Calculated properties

When amorphous La$_2$O$_3$–SrO–ZrO$_2$ (33.3 mol% La$_2$O$_3$, 42.7 mol% SrO, 24 mol% ZrO$_2$) is calculated with r2SCAN+rVV10 (remark: a learned potential made the glass), the mass density (ρ) is 5.519 g/cm^3, the modulus of elasticity in tension is 72.2 GPa, the mean coordination of the cations is 6.13, the mean bond distance is 2.415 Å and the ΔE$_f$ is -3.48 eV per atom.
When amorphous B$_{42}$C$_{34}$N$_{24}$ (at.%, mass density 2.970 g cm⁻³) is calculated with r2SCAN+rVV10 (remark: a learned potential made the glass), the modulus of elasticity in tension is 509 GPa, the mean number of nearest neighbours is 3.81, the mean bond distance is 1.561 Å, the ΔE$_f$ is -0.155 eV per atom and the hydrostatic pressure is 10 GPa.
When amorphous Hf$_{0.82}$Lu$_{0.18}$O$_{0.76}$N$_{0.76}$ is calculated with DFT-r2SCAN (remark: a learned potential made the glass), the static dielectric constant ε$_0$ is 25.0.
We ran DFT-HSE06 on amorphous La$_2$O$_3$–SiO$_2$ (43.9 mol% La$_2$O$_3$, 56.1 mol% SiO$_2$) (remark: a learned potential made the glass) and found that its calculated electronic gap counting tail states is 5.38 eV.